Calculated properties

Compound & Symmetry & System & Method & Result \\
\hline
Ta3NbP4 & C2 & - & GGA-PBE & volume 16 Å³ per atom \\
LaNiZn(10-10) slab & P-62m & 6.3 Å film & GGA-PBE & mean distance to the nearest neighbour 2.688 Å; distance between the film's outermost nuclei 4.926 Å; shortest distance between two atoms 2.556 Å \\